Simulation summary

Ta3NbCr2N6 (Pm), spins ferromagnetic; vdW-DF-C09 (remark: doubtful: it includes the strain energy of another functional's geometry); E<sub>f</sub> -1.21 eV/atom
molybdenum(VI) oxide, two-dimensional (2D) nanosheet, biaxial strain ε<sub>∥</sub> = +2.4%; HSE06@PBE; electron affinity (EA) 6.11 eV
rock-salt chromium nitride; MS2 (remark: not the ground state); net magnetic moment μ 1.45 μ_B/atom
CoNiRh<sub>4</sub>S<sub>8</sub> (F-43m); MACE-MPA-0 (machine-learned potential); volume per atom 16.3 A^3/atom
InGa<sub>2</sub>P<sub>3</sub> (I-4m2), uniaxial [100] strain of -3.6%; r²SCAN+D3(BJ); volume per atom 21.3 A^3/atom
nickel(II) oxide (R-3m), +3% biaxial (0001) strain at constant perpendicular cell length; GGA-PBEsol; highest spin magnetic moment among all atomic sites 1.353 Bohr magnetons; strain energy per atom 20.68 meV per atom; mean biaxial stress (tension positive) 13.00 GPa; vs expt.: unstrained NiO (rhombohedral, R-3m): ordered moment = 2 μB (for Ni, neutron diffraction)
Re<sub>3</sub>S<sub>5</sub>Se, two-dimensional (2D) nanosheet, lattice parameters set to W<sub>3</sub>S<sub>5</sub>Se values; GGA-PBEsol; average DOS within approximately ±0.2 eV of the Fermi level 0.265 states/eV per atom
GaAl<sub>2</sub>PAs<sub>2</sub> (I-4m2), +1% (001) biaxial strain; GW (G0W0 from PBE); calculated E<sub>gap</sub> 1.95 eV
tetragonal PTO, uniaxial [110] strain of +3%; GGA-PBE (remark: doubtful); effective mass of electrons 0.95 m₀
In3GaSb4 (P-43m); MACE-MPA-0+D3(BJ) (machine-learned potential); shear modulus (VRH average) 18.77 GPa; Young's modulus (Voigt–Reuss–Hill average) 49.73 GPa; elastic stiffness constant C<sub>11</sub> 61.23 GPa; elastic stiffness constant C<sub>12</sub> 40.26 GPa; elastic stiffness constant C<sub>44</sub> 27.71 GPa; ν<sub>VRH</sub> 0.325
AlB<sub>2</sub>N<sub>3</sub> (Cm), +3.6% [010]/[100] shear strain; HSE06@PBE; calculated E<sub>gap</sub> 3.83 eV
ZrTi<sub>6</sub>N<sub>7</sub> (C2/m), +0.8% (001) biaxial strain; r²SCAN; maximum first-shell Ti–neighbour separation r<sub>max</sub> 2.227 Å; perpendicular strain ε<sub>⊥</sub> along the (001) normal -0.495 %
Hf4SnGeSi2O16 (P-4m2), +1.6% uniaxial strain along [001]; HSE06@PBE; calculated E<sub>gap</sub> 5.38 eV
Ge<sub>2</sub>N<sub>2</sub>O (Cmc2<sub>1</sub>), -3.6% biaxial (100) strain at constant perpendicular cell length; HSE06@PBE; calculated E<sub>gap</sub> 4.25 eV
SrSc<sub>2</sub>SnO<sub>6</sub> (R32), P = 8 GPa; GGA-PBE; calculated E<sub>gap</sub> 1.37 eV
K2HgAs (P63/mmc); PET-MAD-S 1.6 (machine-learned potential); bulk modulus B 20 GPa